Computed values

1. monoclinic RhSbO4 in P21/c, (010) surface plane, 6.9 Å slab: r2SCAN+rVV10 γ_surf 1.8 J m⁻²
2. tetragonal CaNiSi3 in I4mm, neutral silicon-site vacancy (V_Si) (4-fold site), 25-atom supercell: r2SCAN average DOS within approximately ±0.4 eV of the Fermi level 0.309 states/eV per atom
3. Z-phase NbCrN, (101) surface plane, 5.5 Å slab: HISS workfunction 4.1 eV
4. InGa6P3As4 in P1, neutral As vacancy (site 1 of 4), 28-atom cell: TASK calculated maximum bandgap in the neighbourhood of the Fermi energy 0.448 eV, calculated E_LUMO − E_HOMO 0.000 eV
5. VO3 in C2/m: BEEF-vdW maximum local spin moment 0.809 Bohr magnetons
6. tetragonal UMn4P2 in P42/mnm, (100) surface plane, 10.4 Å slab: r2SCAN (remark: doubtful: the cells may be in different spin or electronic states, so their differences needn't come from the stated change) workfunction 4.5 eV
7. trigonal Pb3Sn3SSe5 in P3m1, neutral tin-site vacancy (V_Sn) (site 1 of 3), 36-atom supercell: r2SCAN (remark: doubtful: the cells may differ in a second way, such as a distortion that only some of them made, so their differences needn't come from the stated change) maximum change in position of a host atom 0.298 Å
8. orthorhombic Ca2Pt2Ge in Fdd2, (100) surface plane, 9.7 Å slab: r2SCAN+SOC average DOS within approximately ±0.2 eV of the Fermi level 0.519 states/eV per atom
9. tetragonal TiNi2Al5 in I4/mmm, (100) surface plane, 3.9 Å slab: HSE06 calculated energy gap 0.0 eV
10. monoclinic Y3LuS4Te2 in C2: PET-OMat-S (machine-learned potential) transverse acoustic velocity vT in polycrystalline form 2.231 km/s, Debye temperature from elastic constants 238.6 K
11. In2Al2NAs3 in Amm2, neutral As vacancy (site 2 of 2), 32-atom cell: r2SCAN average DOS within approximately ±0.4 eV of the Fermi level 0.082 states/eV per atom
12. cubic PdAu7 in Fm-3m, platinum dopant on a palladium site (Pt_Pd), substitution level 1/4: r2SCAN energy of substitution 0.4 eV
13. monoclinic PdNb2S4Se2 in C2/m, two-dimensional structure, 2 layers thick: r2SCAN+D3(BJ)-ATM workfunction 5.4 eV
14. M-yttrium tantalate in C2/c, (110) surface plane, 4.7 Å slab: HSE06 mean nearest-neighbor separation 1.928 Å, slab thickness between the outermost nuclei 4.097 Å, minimum nearest-neighbour distance 1.821 Å
15. ordered InSe0.75S0.25, two-dimensional structure: vdW-DF-C09 (remark: doubtful: the cell and its end members may not have kept one structure) E_mix (reference: InSe and InS sheets of the same type) 2.733 meV per atom
16. orthorhombic ordered MgHfSb0.25As0.75 in Amm2: HSE06 ΔHf -0.6 eV per atom
17. hexagonal LaGa3 in P63/mmc, neutral gallium-site vacancy (V_Ga), in the gallium-rich limit, using a cell of 24 atoms: PET-MAD-S 1.6 (machine-learned potential) defect formation enthalpy ΔHf 0.9 eV
18. orthorhombic Ag2SnTiS4 in Pmn21: PET-OMat-S (machine-learned potential) cell volume per atom 25 Å^3/atom
19. UCu5 in F-43m, neutral U vacancy, 24-atom cell: r2SCAN average DOS within approximately ±0.4 eV of the Fermi level 0.622 states/eV per atom, degree of spin polarisation around EF 30.20 %, maximum local spin moment 2.108 Bohr magnetons
20. tetragonal Y2MnAsO8 in I-4m2: HISS magnetization M 0.2 μ_B/atom
21. tetragonal Rh8Al in I4/mmm, (110) surface plane, 22.7 Å slab: PBEsol γ_surf 2.6 J m⁻²
22. trigonal Ti6AlSn in P-3m1: HSE06 average DOS within approximately ±0.4 eV of the Fermi level 0.609 states/eV per atom
23. orthorhombic La2AlSi in Amm2: PBEsol+SOC cell volume per atom 26 Å^3/atom
24. hexagonal Sc6CuSe2 in P-62m: r2SCAN ΔHf -0.8 eV per atom
25. Heusler VRu2Ga, neutral ruthenium antisite on the gallium site (Ru_Ga), 32-atom supercell: PBEsol average DOS within approximately ±0.4 eV of the Fermi level 0.424 states/eV per atom
26. monoclinic In2Ga2SnO8 in C2/m, neutral oxygen-site vacancy (V_O) (next to 1 In and 2 Sn), 39-atom supercell: DD-RSH-CAM calculated maximum bandgap in the neighbourhood of the Fermi energy 3.612 eV, calculated E_LUMO − E_HOMO 3.612 eV
27. Mg6LaCu2 in P4/mmm, Mn substituting for Cu, 25% Mn: r2SCAN+rVV10 (remark: doubtful: the k-mesh, or the interpolation on it, may be too coarse) average DOS within approximately ±0.4 eV of the Fermi level 0.503 states/eV per atom, degree of spin polarisation around EF -2.63 %
28. trigonal ordered Sc0.375In0.375Al0.25N in P3m1, neutral indium antisite on the aluminum site (In_Al) (site 2 of 2), 32-atom supercell, elemental reference states: HSE06 (remark: doubtful: it includes the strain energy of another functional's geometry) defect formation enthalpy ΔHf 3.2 eV
29. Pb2Sn2SSe3 in R-3m, neutral S vacancy, 32-atom cell, from the pure elements: HSE06 (remark: doubtful: it includes the strain energy of another functional's geometry) defect formation enthalpy ΔHf 2.2 eV
30. RbCrSe2 in R3m: LDA magnetization M 0.8 μ_B/atom
31. triclinic Hf3Te in P1, selenium dopant on a tellurium site (Se_Te), substitution level 1/8: r2SCAN+SOC average DOS within approximately ±0.4 eV of the Fermi level 0.607 states/eV per atom
32. Cd5HgSeTe5 in P3m1, neutral Cd vacancy (site 4 of 5), 36-atom cell: HISS calculated maximum bandgap in the neighbourhood of the Fermi energy 0.958 eV, calculated E_LUMO − E_HOMO 0.000 eV